Calculated properties

| Compound | Space group | Case | Method | Remark | Result |
|---|---|---|---|---|---|
| reaction ZrCp2Cl2* → ZrCpCl2* + (Cp)* on Si-terminated ZrSi2(021) (axes c < a < b) | - | - | harmonic transition-state theory on optB88-vdW//rev-vdW-DF2 | the same calculation in rev-vdW-DF2 missed its lab check on barriers; the barrier may be far too high, as the path may not begin at the reactant's lowest pose; the saddle is mainly another motion than the bond's breaking | log10 kf(200 °C) in s⁻¹ 2.6; log10 kf(300 °C) in s⁻¹ 4.4; log10 kf(400 °C) in s⁻¹ 5.6; log10(k_rev/s⁻¹) at 300 °C, per site at unit coverages -3.0; log10 of the reactive sticking coefficient at 300 °C -3.6 |
| Zn at the Mo/SiO2 coincidence phase boundary, (110) plane of Mo against the O-terminated (0001) plane of α-quartz SiO2 | - | substituting on the most open Mo site, one solute atom per 1.19 nm², matched at 17:6 surface cells, rotated by 4.7°, SiO2 strained by -0.9% and -4.3% | r²SCAN | not checked against measurements; an idealized interface, with no sites tried inside the SiO2; the partner has distorted | segregation energy relative to a substitutional site in bulk Mo (negative = favorable segregation) 0.04 eV |
| lone In adatom at a square-microfaceted A step on Co(0001) | - | - | transition-state theory on r2SCAN+rVV10 with RPBE's prefactor | this method missed its lab check on barriers; only a scale, as the barrier is under 3 kT | terrace hopping rate per path at 25 °C 8.3e+10 s⁻¹; terrace hopping rate per path at 100 °C 1.2e+11 s⁻¹; terrace hopping rate per path at 250 °C 1.8e+11 s⁻¹; terrace hopping rate per path at 400 °C 2.3e+11 s⁻¹ |
| lone Cu adatom at a square-microfaceted A step on Zr(0001) | - | - | GGA-PBEsol | - | adsorption energy difference between the foot of the step and the terrace (step minus terrace, negative if the step is favored) -0.513 eV |
| (Zn, Mo)-codoped t-ZrO2 (P42/nmc) with dopants on 3.12% and 3.12% of cation sites, respectively | - | stress-free, one quasi-random Zr30ZnMoO64 cell | GGA-PBEsol | the same calculation in r2SCAN+rVV10 missed its lab check | relative energy (polar Pca2_1 phase = 0) 8.3 meV per formula unit |
| amorphous In-Ga-Zn-O (In:Ga:Zn = 1:3:6) | - | O atom (bonded to 2 Ga and 2 Zn; 3.07 Å from the defect) at an O vacancy holding one H (charge -1; as H on metal; the missing O was bonded to 2 Ga and 1 Zn; nearest metals Ga at 1.7 Å, Zn at 1.9 Å, Ga at 2.5 Å, Zn at 3.2 Å and Ga at 3.3 Å) | LAK on r2SCAN geometries | such values missed their lab check; a learned potential made the glass; it may ionize in a larger cell; metals trap two of the electrons, and in HSE06 such forms are almost never as stable as charge +1 | ¹⁷O quadrupolar coupling constant C_Q 2.45 MHz |
| PtAl2 | Fm-3m | interstitial Br, Br takes a site of Pt and pushes that atom out, under 1 bar each of HBr and H2, if no compound forms | RPBE on rescaled r2SCAN geometries | not checked against measurements; the lowest interstitial has a host atom off its site, which may take a high barrier to reach; in the undisturbed crystal it would dissolve less, bind to vacancies much more strongly and perhaps move faster | log10 of the bromine solubility (atoms per host atom) at 100 °C -30.8; log10 of the bromine solubility (atoms per host atom) at 400 °C -18.9; log10 of the bromine solubility (atoms per host atom) at 800 °C -13.3 |
| the aqueous cleavage of the Si-N bond of Si(NHSiH3)3-NH2 (a cluster model of silicon nitride) by water (helped by H2PO4⁻) | - | 3 further explicit waters, etchant at 1 mol/L, associative path | PBE0-D3(BJ)/SMD//B3LYP-D4 | this method missed its lab check; another of the molecules may react from a side branch more easily; ωB97M-V's Si-N barriers are far below those from measured etch rates | Gibbs energy of activation at 25 °C taken as the largest increase from the reactants or any preceding minimum 37.8 kJ/mol; log10 of the per-bond transition state theory rate in s⁻¹ at 25 °C in 1 M etchant 6.2 |
| ZrO2 (polar orthorhombic, No. 29) doped with Y on 3.12% of cation sites and Cl on 1.56% of anion sites | - | stress-free, one quasi-random Zr31YO63Cl cell, single domain, axis 1 the long one and 3 along the polarization as counted from fluorite | HSE | not checked against measurements | elastic constant C44 87 GPa; elastic constant C55 78 GPa; elastic constant C66 116 GPa |
| Au | Fm-3m | Ir on Au's site | r²SCAN | - | Ir Bader charge 0.01 e; μ(Ir) 0 μB; Ω_rel -3.4 Å³; nearest Ir–Au separation 2.88 Å |
| near-interface N_O in an a-Al2O3/a-InGaZn4O7 stack | - | 2.2 Å into the amorphous InGaZn4O7 from interface 1, at a site bonded to 4 Zn | HSE | one site in one model; includes a wider rearrangement of the stack; not converged with the cell's size; this method missed its lab check | effective electron correlation energy, U_eff, of the defect in charge state +4 0.63 eV; effective electron correlation energy, U_eff, of the defect in charge state +3 -0.57 eV; effective electron correlation energy, U_eff, of the defect in charge state +2 0.84 eV; effective electron correlation energy, U_eff, of the defect in charge state +1 -1.37 eV |
| the aqueous reaction Si(OH)2(OSiH3)(CH2CH2CH2NH2) + H3PO4 → Si(OH)2(OP(O)(OH)2)(CH2CH2CH2NH2) + SiH3(OH) | - | undissociated molecules at 1 mol/L in pure water, no explicit solvent | DLPNO-CCSD(T)/CBS//B3LYP-D4 plus ωB97M-V/SMD solvation | checked against only a few measurements | reaction Gibbs energy ΔrG at 25 °C -46.0 kJ/mol |
| a single Zr adatom on Ir(111) | - | - | r2SCAN+rVV10 | this method missed its lab check on barriers | lowest hopping diffusion barrier 0.404 eV |
| amorphous In-Ga-Zn-O (In:Ga:Zn = 5:1:6) | - | Zn atom (neighbours O at 1.92, 1.94 and 1.97 Å; H at 1.86 Å; nearest metal Zn at 2.95 Å; 1.86 Å from the defect) at an O vacancy holding one H (charge 0; as H on metal; the missing O was bonded to 2 In and 2 Zn; nearest metals In at 1.6 Å, In at 2.1 Å, Zn at 2.3 Å, Zn at 3.1 Å and Zn at 3.5 Å) | r²SCAN | a learned potential made the glass; it may ionize in a larger cell; this form is never the stable one in HSE06 | Ns↑ − Ns↓ in the atom's PAW sphere 0.006 electrons; p-orbital spin population in the atom's PAW sphere 0.011 electrons; l = 2 spin population in the atom's PAW augmentation sphere 0.006 electrons |
| the aqueous cleavage of the Al-N bond of Al(NH2)2(NH3)-NHAl(NH2)2(NH3) (a cluster model of AlN) by OH⁻ | - | 3 further explicit waters, etchant at 1 mol/L, hydrolysis | B3LYP-D4/C-PCM | this method missed its lab check; a structure keeps a stray imaginary mode; the metal has fewer neighbors than in many solids, so may react far more easily than its film; the metal may hold too few waters; ωB97M-V's barriers on metals are below measured ones; forms with a further bridge, which can be much lower, were left out | Gibbs energy change at 25 °C on going from the structure at the foot of the ωB97M-V barrier to the one at its top 36.2 kJ/mol |
| a-SiO2 (4.1 Si-CH3/nm²) | - | C atom (in a molecule with no bond to the surface; bonded to H, 2 C and Hf; one of 8 alike) of intact adsorbed Hf(MeCp)2Me(OMe), coverage 0.69 per nm² | r2SCAN ΔSCF on r2SCAN+rVV10 geometries | not checked against measurements; one small patch, and a learned potential made the glass | core-level C 1s binding-energy shift (relative to C bonded to H, 2 C and Hf in gaseous Hf(MeCp)2Me(OMe), a mean over 8 such atoms) -0.82 eV; initial-state part of the C 1s shift (relative to C bonded to H, 2 C and Hf in gaseous Hf(MeCp)2Me(OMe), a mean over 8 such atoms) -0.28 eV; final-state (screening) part of the C 1s shift (relative to C bonded to H, 2 C and Hf in gaseous Hf(MeCp)2Me(OMe), a mean over 8 such atoms) -0.54 eV |
| bulk solid AgCl | Fm-3m | etch reaction AgCl(s) + THF(g) → AgCl(THF)(g) | r2SCAN+rVV10 | - | overall ΔE per removed atom 1.40 eV |
| Ce-doped MgZnO2 (Pmc2₁), 6.25% Ce_Zn, 1.3×10²¹ cm⁻³ | - | ordered alloy, periodic array of neutral dopants, at the undoped r2SCAN lattice, no spin-orbit coupling | r²SCAN | not checked against measurements; one dopant per cell can't show mixed charge states; dopant states pin the Fermi level, so the carrier count is an estimate | number of conduction electrons per impurity atom 0.85 |
| InAlP2 (space group P-4m2) in which Sn replaces 6.25% of the Al atoms (6.8×10²⁰ cm⁻³) | - | ordered alloy, periodic array of neutral dopants, at the undoped r2SCAN lattice, no spin-orbit coupling | r²SCAN | not checked against measurements; its carriers are neither clearly free nor bound | calculated mean in-gap impurity-band position ⟨EIB⟩ − E_VBM (majority spin) 1.79 eV; calculated E_bottom(in-gap impurity band, majority spin) − EV 1.62 eV; calculated height of the majority-spin in-gap dopant band top above the VB edge 1.88 eV; fractional occupancy f of the majority-spin impurity band within the gap 95 %; in-gap IB weight on Sn (majority spin, ↑) 29 %; weight on the first coordination shell of Sn of the majority-spin impurity band (IB) within the bandgap 45 % |
| cubic Y2O3 | Ia-3 | F on O's site next to Ge on Y's site, in its lowest form at each charge | DD-r2SCAN | the supercell may bias an open shell's anisotropy; not checked against measurements | min. slope of formation energy vs. (001) biaxial tensile strain across orientational variants of the defect, q = -1, EF = VBM -95 meV/%; largest (most positive) strain derivative of the formation energy among defect orientations, (001) biaxial tension, charge state -1, Fermi level at the valence band maximum -38 meV/%; strain derivative of the defect formation energy for uniaxial stress along [110] (tensile strain positive), charge state -1, EF at the VBM, minimum over defect orientations -61 meV/%; formation energy change per unit tensile strain under [110] uniaxial stress, highest value over orientations, q = -1, EF at the valence band maximum 22 meV/% |
| Mo((CH3)3CN)2(N(CH3)2)2 adsorbed on Mo(321) precovered with 5.4 Si per nm² | - | 1.67 nm² cell | rev-vdW-DF2 | - | shortest adsorbate-surface Mo-Mo bond length 2.59 Å; shortest Mo–Si bond length between adsorbate and surface 2.91 Å; shortest N–Si bond length between adsorbate and surface 1.79 Å; shortest N–Mo bond length between adsorbate and surface 2.08 Å; length of the longest C-C bond within the adsorbed species 1.56 Å; maximum Mo-N bond length within the adsorbate 2.39 Å |
| wurtzite BeO | - | substitutional silver on the beryllium site | HSE | less sure for a partly filled d or f shell; a charge may not be stable; the carriers may be the host's own; the host's gap may be too narrow | charge-state transition level (+/2+) referenced to the VBM 0.29 eV; charge-state transition level (+/2+) under the CBM 9.28 eV |
| the product complex of the gas-phase ligand exchange SiH2I2 + Al(C2H5)3 → SiH2ICH2CH3 + Al(C2H5)2I | - | singlet | ωB97X-D3(BJ) | - | r_Al–I (bond formed during the reaction) 2.51 Å; Al–I Mayer BO (bond made in the reaction) 1.01 |
| periodic anatase TiO2/SiO2 (100) heterostructure | - | 3 and 1 cation planes in turn, stress-free, space group Pmma, the ideal anatase cell's axes | PBEsol on r2SCAN+rVV10 geometries | this method missed its lab check | optical dielectric constant along the a axis 5.94; high-frequency relative permittivity ε∞ in the b direction 6.14; optical permittivity ε∞ along c 5.64 |